When the aqueous cleavage of the Hf-O bond of Hf(OH)3-OSi(OH)3 (a cluster model of a silicate of Hf) by HF2⁻ (3 further explicit waters, etchant at 1 mol/L, a path on which the metal first binds the new group) is calculated with LC-ωPBE-D3(BJ)/SMD//B3LYP-D4 (remark: this method missed its lab check; no saddle was found, so a constrained structure stands in for it; includes the metal's uptake of water; the metal may hold too few waters; forms with a further bridge, which can be much lower, were left out), the Gibbs free energy change at 25 °C on going from the separated reactants to transition state 4 (breaking of the Hf-O bond) is -53.1 kJ mol⁻¹.
When Ge3LaOs (space group I4mm) (structure optimized with r2SCAN) is calculated with LAK + Boltzmann transport with a constant mean free path (remark: the same calculation in r2SCAN missed its lab check), the Hall carrier concentration nH at 295 K (from the magnitude of the mean RH) is 9.93 ×10²² cm⁻³ and the Hall-effect mobility at 295 K per nm of carrier mean free path is 0.319 cm2/V·s.
When the reaction AlH3Cl* → AlH2Cl* + H* on Cu(111) is calculated with harmonic transition-state theory on rev-vdW-DF2 (remark: this method missed its lab check on barriers), the log10(k1/s⁻¹), forward step, T = 200 °C is 12.3, the log10(k1/s⁻¹), forward step, T = 300 °C is 12.4, the log10(k1/s⁻¹), forward step, T = 400 °C is 12.5 and the log10 of the reverse rate coefficient in s⁻¹ per surface site at 300 °C, for unit coverages of the reacting species is 11.6.
When BaNi2Si2 (space group Cmcm) (r2SCAN structure, axes b < a < c) is calculated with r2SCAN meta-GGA, the vF (Fermi-surface average) is 5.05 ×10⁵ m/s.
When the triply charged cation [Cr(NH3)3(H2O)3]³⁺ in water (spin-3/2 octahedral complex) is calculated with B3LYP-D4/C-PCM with no outer waters, the bond length r(O-H) at the H bearing the most positive charge is 0.974 angstrom, the zero-point energy correction is 508.3 kJ mol⁻¹ and the CN of Cr is 6.
When Al on Mo's site in free-standing monolayer 2H-MoS2 is calculated with HSE06 hybrid DFT (remark: a lower bound, as the guest's own compounds aren't counted; not checked against measurements), the E^f(q = 0) at the Mo-rich limit, Al chemical potential set by bulk fcc Al is 3.44 eV and the E^f(q = 0) at the S-rich limit, Al chemical potential set by bulk fcc Al is 0.51 eV.
We ran PBE0-D3(BJ)//ωB97X-D3(BJ) on the gas-phase dissociative ionization e⁻ + RuCp(allyl) → Ru(allyl) + Cp⁺ + 2 e⁻ (remark: not checked against measurements) and found that its thermochemical onset at 0 K is 12.53 eV.
When Ta at the coincidence interface of Cu(111) with Ta-terminated WC-type TaN(0001) (0.66 nm² of interface per solute atom, surface cell ratio 4:3, relative rotation 30°, residual TaN strain -0.6% / -0.6%) is calculated with RPBE (remark: the same calculation in r2SCAN missed its lab check; an idealized interface, with no sites tried inside the TaN; the conductor would break within itself first), the Rice-Wang change in cleavage work per impurity atom (negative when embrittling), impurity left on the TaN side of the cleaved interface is 0.88 eV.
When inward diffusion of C at the Al/Ni-terminated NiAl(110) surface (1.4 C atoms/nm², from its most stable site on the surface to that up to 2.15 Å deep) is calculated with r²SCAN+rVV10 on rescaled rev-vdW-DF2 geometries (remark: not checked against measurements), the overall ΔE‡ (no ZPE correction) is 1.07 eV.
When CO2 on H-terminated Si(111), all top-layer Si dangling bonds capped by H (molecularly adsorbed at 0.87 per nm²) is calculated with r²SCAN+rVV10 (remark: not checked against measurements), the adsorption energy, negative when adsorption is favourable is -0.14 eV.
We ran optB88-vdW//rev-vdW-DF2 on the reaction CHC* → C2* + H* on Si-terminated NiSi2(111) (remark: not checked against measurements) and found that its reaction energy for separately adsorbed reactants and products is 0.46 eV.
We ran HSE06 on r²SCAN geometries on a metal with a share of the trapped electrons at an O vacancy holding one H (charge -1; with two electrons trapped on metals) in amorphous In-Ga-Zn oxide (In:Ga:Zn = 1:3:2) (remark: such values missed their lab check; a learned potential made the glass; some sites may ionize in a larger cell; some sites aren't minima in HSE06; some sites include a lasting rearrangement of the glass; most sites are probably less stable than at charge +1) and found that its average magnitude of C_Q(⁷¹Ga) over 14 such Ga sites is 23.2 MHz, its absolute ⁷¹Ga C_Q (lowest of 14 sites where that metal is Ga) is 13.3 MHz, its greatest absolute value of e²qQ/h (C_Q) for ⁷¹Ga among 14 such sites occupied by gallium is 32.4 MHz and its standard deviation (1σ) of the magnitude of the ⁷¹Ga quadrupolar coupling constant C_Q over 14 sites where that atom is Ga is 6.6 MHz.
We ran ωB97M-V/SMD//B3LYP-D4 on the fifth transition state in the aqueous cleavage of the Si-N bond of Si(NH2)3-NHCH3 (a cluster model of SiCN) by HF with H3O⁺ (3 further explicit waters, etchant at 1 mol/L, its parts already together, associative path; at this point: Si-N breaks) and found that its bond order (Wiberg) of the Si–N linkage to the departing fragment is 0.09, its central Si atomic charge (IAO) is 1.83 e and its IAO partial charge of the leaving nitrogen atom is -0.69 e.
We ran r²SCAN+rVV10 on V grown pseudomorphically on the clean TaC(100) surface (remark: this method missed its lab check on wetting) and found that its energy change per atom on transferring metal from its unstrained bulk to monolayer 1 (negative when it wets) is 0.68 eV, its energy per atom to add ML 2, referenced to strain-free bulk metal is -0.45 eV, its energy per atom to add ML 3, referenced to strain-free bulk metal is -0.09 eV, its areal energy cost of depositing the first monolayer from the bulk metal (negative if favorable) is 1.10 J/m^2 and its average energy per atom to desorb the whole first monolayer as free atoms is 4.23 eV.
When the reaction Mo(acac)3(g) + 9/2 HCHO(g) → Mo(s) + 9/2 C2H2(g) + 21/2 CO(g) + 21/2 H2(g) (acac: acetylacetonate) is calculated with ωB97M-V with measured sublimation enthalpies (remark: this method missed its lab check), the reaction enthalpy ΔH at T = 298 K is 16.99 eV.
When the reaction [I]* + HfCl4 → Cl* + [I]HfCl3* at a full inhibitor layer of iodoethane (bound by EtI → C2H5* + I*; 1.7 per nm²), less one molecule per cell, on amorphous HfO2 with 6.7 OH per nm² (1.19 nm² cell) is calculated with r²SCAN+rVV10 (remark: not checked against measurements; one patch of a glass that a learned potential made), the energy of the transition state with respect to the separated reactants is -0.34 eV, the activation barrier relative to the adsorbed state is 2.16 eV and the ΔE, separated reactants → separated products is 0.16 eV.